Calculated properties

amorphous indium gallium zinc oxide with an atomic ratio of In:Ga:Zn = 1:1:2, O atom (neighbours Zn at 1.91 Å (which has 4 O), Zn at 1.96 Å (5 O), Zn at 2.03 Å (4 O), Zn at 2.05 Å (4 O); 2.58 Å from the defect) at interstitial H (charge -1; as H on metal; nearest metals Zn at 1.8 Å, Zn at 1.8 Å, Zn at 2.5 Å, Zn at 2.7 Å and In at 3.0 Å) | HSE06 ΔSCF on r2SCAN geometries (remark: not checked against measurements; a learned potential made the glass; usually not the lowest form at this charge; without the cell's charged background, about 0.2 eV higher per unit of positive charge) | XPS chemical shift ΔE_b of the O 1s level relative to its mean in the defect-free film -0.37 eV